DFT results

When Si at the Σ7(321)[-111] symmetric tilt GB in bcc Mo (1.08 solute atoms per nm²) is calculated with PBEsol (remark: the same calculation in r2SCAN missed its lab check), the segregation energy from its most stable site in bulk Mo (negative if bound) (most stable site) is -0.92 eV.